Crystal & Symmetry & Case & Functional & Remark & Work function [eV] \\
\hline
CuPdV3(110) surface & I4mm & film thickness 4.2 Å & r²SCAN+SOC & - & 4.47 \\
Cu2NbZn3(110) surface & P4/mmm & film thickness 6.0 Å & r²SCAN+SOC & - & 4.50 \\
AuCu & I41/amd & (110) surface, 12.0 Å film & DFT-PBEsol & - & 4.81 \\
Au2BiSn(11-20) surface & P-6m2 & film thickness 6.7 Å & hybrid DFT (HSE06) & - & 4.46 \\
D019 Ir3W(0001) surface & P6_3/mmc & film thickness 4.4 Å & DFT (r2SCAN) & - & 5.26 \\
CaScPt2Al & I-4m2 & (100) surface, 6.2 Å film & rev-vdW-DF2 & - & 3.64 \\
AuLa2(001) surface & Pnma & film thickness 14.1 Å & SG4 & - & 2.45 \\
Ag5Sn(100) surface & Cmmm & film thickness 4.2 Å & WC & - & 4.13 \\
V3B3C & Cmcm & (001) surface, 5.9 Å film & DFT (r2SCAN) & - & 4.60 \\
Sr2Ir2Si & C2/c & (010) surface, 9.2 Å film & DFT (r2SCAN) & - & 2.90 \\
ditungsten trinitride & - & sulfur atom occupying a nitrogen lattice site (S_N) (3-fold site) in a sheet, 1 out of 21 & hybrid DFT (HSE06) & doubtful: the cell isn't fully relaxed & 7.40 \\
PtAgCu2 & P4/mmm & (110) surface, 3.9 Å film & hybrid DFT (HSE06) & doubtful & 5.00 \\
C2InNb4Ni(11-20) surface & P-6m2 & film thickness 6.2 Å & SG4 & - & 3.46 \\
Cu2InLu2(100) surface & P4/mbm & film thickness 3.6 Å & DFT-PBEsol & - & 3.30 \\
BNb2Ru6(111) surface & Fm-3m & film thickness 13.6 Å & hybrid DFT (HSE06) & - & 4.76 \\
AsScSr(100) surface & P4/nmm & film thickness 10.6 Å & r²SCAN+D3(BJ)-ATM & - & 3.19 \\